r²SCAN with semicore states predicts that the 24 Zn atoms in underdense amorphous InGaZnO4 of density 4.75 g/cm³ (defect-free, melt-quenched sample 3) (remark: such values missed their lab check; a learned potential made the glass) has a mean size of the quadrupole coupling C_Q of ⁶⁷Zn (over all) of 26.2 MHz and a mean size of the quadrupole coupling C_Q of ⁶⁷Zn (over the 22 bonded to 4 O) of 25.8 MHz.